| formula | case | method | remark | binding energy Eb of the carbon 1s level with respect to the vacuum level of the surface without adsorbates (calibrated to one measured line) [eV] |
|---|---|---|---|---|
| OH-terminated α-cristobalite SiO₂(101) bearing 4.9 single Si–OH groups per square nanometer | C atom (in a molecule with no bond to the surface; bonded to 4 C) of intact adsorbed dicobalt hexacarbonyl tert-butylacetylene, adsorbate coverage of 0.61 per nm² | r²SCAN ΔSCF on r²SCAN+rVV10 geometries | its lab check passed, but had no case like this | 290.73 |